DFT results

PET-OMat-S (machine-learned potential) gives Co2FeRh (I-4m2) a c44 of 101.5 GPa, a Voigt-Reuss-Hill Poisson ratio ν_VRH of 0.283, a longitudinal acoustic velocity (polycrystalline average) of 4.927 km/s, a transverse elastic wave velocity in the polycrystal of 2.708 km/s and an elastic Debye temperature θ_D of 391.6 K.
PET-OMat-S (machine-learned potential) predicts that Au2CaGa2Zn2 (R-3m) has a c44 of 7.27 GPa and a Voigt-Reuss-Hill Poisson ratio ν_VRH of 0.396.
GGA-PBEsol gives NiAs-type aluminium arsenide (P6_3/mmc) a c44 of 35.21 GPa, a Voigt-Reuss-Hill Poisson ratio ν_VRH of 0.308, a longitudinal acoustic velocity (polycrystalline average) of 5.529 km/s, a transverse elastic wave velocity in the polycrystal of 2.911 km/s and an elastic Debye temperature θ_D of 369.3 K. As measured, AlAs (F-43m) has a Poisson's ratio of 0.27 and a longitudinal speed of sound of 5.7 km/s (approximate, derived from GaAs/AlAs superlattice line frequencies with elastic model, along growth axis, Raman folded acoustic phonons). As measured, AlAs (sphalerite, F-43m) has a Debye temperature of 400 K.
MACE-MPA-0 (machine-learned potential) gives AuNiPd2 (P4/mmm) a c44 of 79.65 GPa, a Voigt-Reuss-Hill Poisson ratio ν_VRH of 0.358, a longitudinal acoustic velocity (polycrystalline average) of 4.138 km/s, a transverse elastic wave velocity in the polycrystal of 1.944 km/s and an elastic Debye temperature θ_D of 263.9 K.
r2SCAN meta-GGA gives AuCu2Y3 (P4/mmm) a c44 of 35.13 GPa.
SevenNet-0 (machine-learned potential) gives calcium zirconium trioxide (CaZrO3) (R-3) a c44 of 48.65 GPa, a Voigt-Reuss-Hill Poisson ratio ν_VRH of 0.308, a longitudinal acoustic velocity (polycrystalline average) of 6.652 km/s, a transverse elastic wave velocity in the polycrystal of 3.502 km/s and an elastic Debye temperature θ_D of 482.8 K.
MACE-MPA-0 (machine-learned potential) predicts that AlPd4Sc5 (P4/mmm) has a c44 of 44.28 GPa, a Voigt-Reuss-Hill Poisson ratio ν_VRH of 0.327, a longitudinal acoustic velocity (polycrystalline average) of 4.735 km/s, a transverse elastic wave velocity in the polycrystal of 2.400 km/s and an elastic Debye temperature θ_D of 303.3 K.
PET-OMat-S (machine-learned potential) gives digallium pentatelluride (Ga2Te5) (I4/m) a c44 of 15.75 GPa, a Voigt-Reuss-Hill Poisson ratio ν_VRH of 0.107, a longitudinal acoustic velocity (polycrystalline average) of 2.583 km/s, a transverse elastic wave velocity in the polycrystal of 1.714 km/s and an elastic Debye temperature θ_D of 172.4 K.
SevenNet-0 (machine-learned potential) gives Ag2BeI4 (I-42m) a c44 of 7.14 GPa, a Voigt-Reuss-Hill Poisson ratio ν_VRH of 0.304, a longitudinal acoustic velocity (polycrystalline average) of 1.904 km/s, a transverse elastic wave velocity in the polycrystal of 1.010 km/s and an elastic Debye temperature θ_D of 100.4 K.
MACE-MPA-0 (machine-learned potential) gives Co2Fe5NiPt2 (P4mm) a c44 of 115.7 GPa, a Voigt-Reuss-Hill Poisson ratio ν_VRH of 0.329, a longitudinal acoustic velocity (polycrystalline average) of 5.150 km/s, a transverse elastic wave velocity in the polycrystal of 2.597 km/s and an elastic Debye temperature θ_D of 371.9 K.
MACE-MPA-0 (machine-learned potential) predicts that Al5CoNiRu3 (P4mm) has a c44 of 109.2 GPa, a Voigt-Reuss-Hill Poisson ratio ν_VRH of 0.246, a longitudinal acoustic velocity (polycrystalline average) of 6.802 km/s, a transverse elastic wave velocity in the polycrystal of 3.948 km/s and an elastic Debye temperature θ_D of 555.5 K.
MACE-MPA-0 (machine-learned potential) predicts that Al2Cu4ScTi (I4_1/amd) has a c44 of 91.58 GPa, a Voigt-Reuss-Hill Poisson ratio ν_VRH of 0.284, a longitudinal acoustic velocity (polycrystalline average) of 5.909 km/s, a transverse elastic wave velocity in the polycrystal of 3.247 km/s and an elastic Debye temperature θ_D of 443.8 K.
SevenNet-l3i5 (machine-learned potential) gives Ba2Ga3Si (P-6m2) a c44 of 16.11 GPa, a Voigt-Reuss-Hill Poisson ratio ν_VRH of 0.308, a longitudinal acoustic velocity (polycrystalline average) of 3.526 km/s, a transverse elastic wave velocity in the polycrystal of 1.856 km/s and an elastic Debye temperature θ_D of 202.7 K.
PET-OMat-S (machine-learned potential) gives CoO6Pt2 (P-31m) a c44 of 58.60 GPa, a Voigt-Reuss-Hill Poisson ratio ν_VRH of 0.314, a longitudinal acoustic velocity (polycrystalline average) of 4.788 km/s, a transverse elastic wave velocity in the polycrystal of 2.493 km/s and an elastic Debye temperature θ_D of 371.8 K.
GGA-PBEsol predicts that Ag2CuY3 (P4/mmm) has a c44 of 39.16 GPa, a Voigt-Reuss-Hill Poisson ratio ν_VRH of 0.309, a longitudinal acoustic velocity (polycrystalline average) of 4.196 km/s, a transverse elastic wave velocity in the polycrystal of 2.206 km/s and an elastic Debye temperature θ_D of 262.0 K.
GGA-PBEsol predicts that GaGePt (F-43m) has a c44 of 29.86 GPa, a Voigt-Reuss-Hill Poisson ratio ν_VRH of 0.409, a longitudinal acoustic velocity (polycrystalline average) of 3.940 km/s, a transverse elastic wave velocity in the polycrystal of 1.543 km/s and an elastic Debye temperature θ_D of 200.2 K.